Calculated properties

We ran PBE on Mn2P2As3Br2Cl (Cm) (remark: doubtful: it includes the strain energy of another functional's geometry) and found that its energy of mixing ΔE_mix (reference states: Mn₂P₂As₃Cl₃ and Mn₂P₂As₃Br₃, both in space group P31m) is -0.405 meV/atom.